First-principles data

At the DFT-PBEsol level, Sn$_{2}$Cu$_{3}$Co$_{3}$ [Amm2] shows a N(E) within ~0.2 eV of E$_{F}$ of 0.900 states/eV per atom, a spin polarization near the Fermi level of -36.10 % and a largest single-site spin moment (m$_{max}$) of 0.897 Bohr magnetons.